DFT results

InAlN2 [P4/mmm, No. 123] by DFT-PBEsol => density 6.574 g/cm³, mean distance to the nearest neighbour 2.205 Å, lattice constant a 3.119 Å, lattice constant c 4.410 Å, mean distance from the In site to its 6 nearest neighbours 2.205 Å